Within DFT-PBEsol, Ru_Sc substitutional defect at the Σ3 (112)/[1-10] symmetric tilt GB in L1₂ Al3Sc (0.61 solute atoms/nm²) (remark: not checked against measurements) is found to have a most-stable-site segregation energy, bulk Al3Sc same-site reference, negative when bound of -1.40 eV.